DFT results

When AuSb<sub>2</sub>O<sub>6</sub> (space group P4<sub>2</sub>/mnm, No. 136) is calculated with r2SCAN (remark: has imaginary modes; may be too low, without LO-TO splitting), the upper limit of the phonon spectrum is 759 cm^-1.